Computed values

compound	space group	case	functional	remark	result
monoclinic Mn<sub>3</sub>SiS<sub>2</sub>F<sub>6</sub>	No. 5	-	r²SCAN+U and HSE06	signs depend on the cell's orientation	piezoelectric charge coefficient d14 7.6 pC/N; piezoelectric charge coefficient d16 -13.5 pC/N; piezoelectric charge coefficient d21 -3.4 pC/N; piezoelectric charge coefficient d22 3.6 pC/N; piezoelectric charge coefficient d23 -2.0 pC/N; piezoelectric charge coefficient d25 7.5 pC/N
luzonite Ga3AlAs4	P-43m	-	DFT-r2SCAN	-	largest thickness-shear coupling k² 0.6 %; maximum e<sub>31</sub>,f 0.19 C m⁻²; energy harvesting figure of merit in the optimum orientation 0.3 GPa
cubic Zn<sub>2</sub>Ge<sub>3</sub>O<sub>8</sub>	No. 212	-	DFT-r2SCAN	-	average phonon frequency of the Zn atoms 194 cm⁻¹; average phonon frequency of the Ge atoms 284 cm⁻¹; average phonon frequency of the O atoms 509 cm⁻¹
monoclinic CaBiCuS<sub>3</sub>	No. 11	-	DFT-r2SCAN	-	square root of the per-axis mean-square displacement (MSD) of Ca at 298 K 0.115 Å; square root of the per-axis mean-square displacement (MSD) of Bi at 298 K 0.107 Å; square root of the per-axis mean-square displacement (MSD) of Cu at 298 K 0.139 Å; square root of the per-axis mean-square displacement (MSD) of S at 298 K 0.104 Å
orthorhombic Ba<sub>2</sub>BeP<sub>2</sub>	No. 72	-	r²SCAN+rVV10	-	average on-site harmonic force constant for barium 70 N/m; average on-site harmonic force constant for beryllium 85 N/m; average on-site harmonic force constant for phosphorus 93 N/m
Ba2Zn	I4/mmm	-	DFT-r2SCAN	-	ħω_p,a 3.8 eV; c-axis plasma frequency 3.1 eV
monoclinic GeSi<sub>2</sub>O<sub>6</sub>	No. 15	conduction-band electrons	r²SCAN+SOC	-	thermopower at 300 K for a doping level of 1e+18 cm⁻³ -417 uV/K; thermopower at 300 K for a doping level of 1e+19 cm⁻³ -226 uV/K; thermopower at 300 K for a doping level of 1e+20 cm⁻³ -75 uV/K
triclinic Zn<sub>2</sub>(HPO<sub>3</sub>)<sub>2</sub>·5H<sub>2</sub>O	No. 2	conduction-band electrons	r²SCAN+SOC	-	peak thermoelectric power factor per relaxation time at 300 K 4.2 ×10¹⁰ W/(m K² s); peak thermoelectric power factor per relaxation time at 600 K 11 ×10¹⁰ W/(m K² s); peak thermoelectric power factor per relaxation time at 900 K 16 ×10¹⁰ W/(m K² s)
Ga7Se10	R32	holes	r²SCAN+SOC	The holes are so heavy that they may hop rather than move in bands, which the calculation assumes	thermopower at 600 K for a doping level of 1e+18 cm⁻³ 720 uV/K; thermopower at 600 K for a doping level of 1e+19 cm⁻³ 522 uV/K; thermopower at 600 K for a doping level of 1e+20 cm⁻³ 323 uV/K; thermopower at 600 K for a doping level of 1e+21 cm⁻³ 128 uV/K
Sn3As2S6	P-3	-	HSE06+SOC	-	thermopower S (undoped, a direction, 600 K) 240 uV/K; thermopower S (undoped, a direction, 900 K) 156 uV/K; intrinsic Seebeck coefficient along the c axis at 600 K 157 uV/K; intrinsic Seebeck coefficient along the c axis at 900 K 110 uV/K
Ca2Co2B2P4O16(OH)2·4H2O	P-1	-	r²SCAN+U	-	average volume per atom 9.8 Å^3/atom
rhombohedral Sr<sub>3</sub>Gd<sub>4</sub>O<sub>9</sub>	No. 146	300 K	DFT-r2SCAN	-	cutoff frequency for 50% of the phonon heat transport in 100 nm grains 50 cm⁻¹; cutoff frequency for 90% of the phonon heat transport in 100 nm grains 172 cm⁻¹
triclinic Ba<sub>2</sub>GaHP<sub>4</sub>O<sub>14</sub>	No. 2	-	DFT-r2SCAN	has imaginary modes	frequency of the most unstable phonon mode -621 cm⁻¹; ω<sub>max</sub> 1456 cm⁻¹; highest long-wavelength LO phonon frequency ω<sub>LO</sub> 1455 cm⁻¹
BiAl(BO3)2	#5	-	DFT-r2SCAN	-	specific isochoric heat capacity c<sub>v</sub> at T = 298 K 0.435 J/(g K)
monoclinic Ag<sub>3</sub>BiCd<sub>2</sub>O<sub>6</sub>	No. 12	mobile holes (h⁺)	HSE06+SOC	-	thermopower at 300 K for a doping level of 1e+18 cm⁻³ 726 uV/K; thermopower at 300 K for a doping level of 1e+19 cm⁻³ 528 uV/K; thermopower at 300 K for a doping level of 1e+20 cm⁻³ 330 uV/K; thermopower at 300 K for a doping level of 1e+21 cm⁻³ 136 uV/K
trigonal ordered Ba<sub>0.5</sub>Ca<sub>0.5</sub>SO<sub>4</sub>	No. 164	conduction-band electrons	HSE06+SOC	-	thermopower at 600 K for a doping level of 1e+18 cm⁻³ -527 uV/K; thermopower at 600 K for a doping level of 1e+19 cm⁻³ -330 uV/K; thermopower at 600 K for a doping level of 1e+20 cm⁻³ -149 uV/K
orthorhombic GeSe<sub>2</sub>	No. 43	inner-shell 3d5/2 electrons of Se atoms	DFT-HSE06	-	binding energy E<sub>B</sub> (E<sub>VBM</sub> = 0) 52.53 eV
VO2	Pbca	at 300 K	r²SCAN+U	These force constants put the top of the spectrum at 813 cm⁻¹, where frozen waves give 856, so the fit is doubtful	phonon frequency at which cumulative κ<sub>lat</sub> reaches 50% of the total 102 cm⁻¹; phonon frequency at which cumulative κ<sub>lat</sub> reaches 90% of the total 253 cm⁻¹
tetragonal ordered MgSn<sub>0.5</sub>Si<sub>0.5</sub>P<sub>2</sub>	No. 82	conduction-band electrons	HSE06+SOC	-	thermopower at 300 K for a doping level of 1e+18 cm⁻³ -420 uV/K; thermopower at 300 K for a doping level of 1e+19 cm⁻³ -235 uV/K; thermopower at 300 K for a doping level of 1e+20 cm⁻³ -116 uV/K; thermopower at 300 K for a doping level of 1e+21 cm⁻³ -42 uV/K
monoclinic YVOSe<sub>2</sub>	No. 12	300 K	DFT-r2SCAN	-	lattice thermal conductivity κ<sub>L</sub> 3.3 W/m-K; κ<sub>L</sub> (isotopically pure) 3.4 W/m-K; lattice thermal conductivity at a crystallite size of 100 nm 2.5 W/m-K; lattice thermal diffusivity 1.6 mm²/s; ρc_v 2.08 MJ/(m³ K); anharmonic phonon line width in % of frequency (heat-capacity-weighted average) 2.0
orthorhombic HfTi<sub>2</sub>N<sub>3</sub>	No. 71	-	DFT-r2SCAN	-	average volume per atom 10.3 Å^3/atom
Ba2As6O11	P1	-	DFT-r2SCAN	-	maximum longitudinal piezoelectric coefficient e<sub>33</sub>* 0.86 C m⁻²; maximum longitudinal g coefficient 256 mV m/N
orthorhombic NaY(BH<sub>4</sub>)<sub>4</sub>	No. 63	mobile holes (h⁺)	r²SCAN+SOC	-	thermopower at 900 K for a doping level of 1e+18 cm⁻³ 821 uV/K; thermopower at 900 K for a doping level of 1e+19 cm⁻³ 622 uV/K; thermopower at 900 K for a doping level of 1e+20 cm⁻³ 424 uV/K; thermopower at 900 K for a doping level of 1e+21 cm⁻³ 224 uV/K
tetragonal ZnIn<sub>2</sub>SnSb<sub>4</sub>	No. 121	-	r²SCAN+rVV10	without LO-TO splitting	highest phonon wavenumber at q = 0 (without LO–TO splitting) 192 cm⁻¹